Computed values

| compound | space group | method | result | expt. |
|---|---|---|---|---|
| Cu6Te3Se | R3, No. 146 | r2SCAN | density 7.321 g/cm3; mean distance to the closest neighbouring atom 2.522 Å; cell parameter a 6.381 Å; c lattice constant 16.27 Å; mean bond length between the Cu site and its 8 nearest neighbours 2.682 Å | - |
| B2CTe | I-42d, No. 122 | r2SCAN | density 5.804 g/cm3; mean distance to the closest neighbouring atom 1.855 Å; cell parameter a 4.586 Å; c lattice constant 8.773 Å; mean bond length between the Te site and its 4 nearest neighbours 2.295 Å | - |
| C11b Pd2Hf | - | r2SCAN | density 12.87 g/cm3; mean distance to the closest neighbouring atom 2.788 Å; cell parameter a 3.404 Å; c lattice constant 8.717 Å; mean bond length between the Hf site and its 12 nearest neighbours 2.918 Å | a = 3.399, c = 8.658 Å (MoSi2 type) |
| CaC4Se4 | I41/amd, No. 141 | r2SCAN | density 2.720 g/cm3; mean distance to the closest neighbouring atom 1.742 Å; cell parameter a 9.344 Å; c lattice constant 11.30 Å; mean distance between the Se site and its first-shell neighbors 1.844 Å | - |
| YV2Al4 | I4/mmm | r2SCAN | density 4.240 g/cm3; mean distance to the closest neighbouring atom 2.660 Å; cell parameter a 6.720 Å; c lattice constant 5.181 Å; mean bond length between the V site and its 10 nearest neighbours 2.721 Å | - |
| GaIn | P4/mmm, No. 123 | r2SCAN | density 6.904 g/cm3; mean distance to the closest neighbouring atom 3.104 Å; cell parameter a 3.280 Å; c lattice constant 4.126 Å; mean bond length between the Ga site and its 12 nearest neighbours 3.163 Å | - |
| Cd2N2Se3S3 | P1, No. 1 | r²SCAN+D3(BJ) | density 4.965 g/cm3; mean distance to the closest neighbouring atom 1.932 Å; cell parameter a 5.926 Å; unit cell dimension b 5.934 Å; c lattice constant 7.266 Å; mean shortest distance from Se to any other atom 1.879 Å | - |
| PdRh | P-6m2, No. 187 | PBEsol | density 12.35 g/cm3; mean distance to the closest neighbouring atom 2.710 Å; cell parameter a 2.710 Å; c lattice constant 4.427 Å; mean bond length between the Rh site and its 12 nearest neighbours 2.710 Å | - |
| ZrScP | P4/nmm, No. 129 | r2SCAN | density 4.860 g/cm3; mean distance to the closest neighbouring atom 2.724 Å; cell parameter a 3.942 Å; c lattice constant 7.351 Å; mean bond length between the Zr site and its 8 nearest neighbours 2.800 Å | - |
| Au3YGe | P4mm, No. 99 | r2SCAN | density 12.35 g/cm3; mean distance to the closest neighbouring atom 2.624 Å; cell parameter a 4.208 Å; c lattice constant 5.712 Å; mean distance between the Au site and its first-shell neighbors 2.925 Å | - |
| TaTiW8 | P-1 | r2SCAN | density 17.60 g/cm3; mean distance to the closest neighbouring atom 2.733 Å; cell parameter a 5.269 Å; unit cell dimension b 5.270 Å; c lattice constant 6.907 Å; mean separation ⟨d⟩ between titanium and its 8 closest neighbors 2.761 Å | - |
| ZnPtLa2N | P4/mmm, No. 123 | r2SCAN | density 8.852 g/cm3; mean distance to the closest neighbouring atom 2.461 Å; cell parameter a 5.119 Å; c lattice constant 3.954 Å; mean bond length between the Zn site and its 2 nearest neighbours 1.977 Å | - |
| B4N2AsP | Pm | r2SCAN | density 4.046 g/cm3; mean distance to the closest neighbouring atom 1.694 Å; cell parameter a 4.818 Å; unit cell dimension b 2.932 Å; c lattice constant 5.146 Å; cell angle beta (conventional cell) 90.02 ° | - |
| Ca2AuO2Br | R-3m | r2SCAN | density 5.429 g/cm3; mean distance to the closest neighbouring atom 2.278 Å; cell parameter a 3.797 Å; c lattice constant 28.59 Å; mean bond length between the Ca site and its 3 nearest neighbours 2.259 Å | - |
| RhScLiP | F-43m, No. 216 | r2SCAN | density 5.586 g/cm3; mean distance to the closest neighbouring atom 2.618 Å; cell parameter a 6.045 Å; mean bond length between the P site and its 8 nearest neighbours 2.618 Å | - |
| ZnCuNiZr | F-43m, No. 216 | r2SCAN | density 8.118 g/cm3; mean distance to the closest neighbouring atom 2.646 Å; cell parameter a 6.111 Å; mean bond length between the Zr site and its 8 nearest neighbours 2.646 Å | - |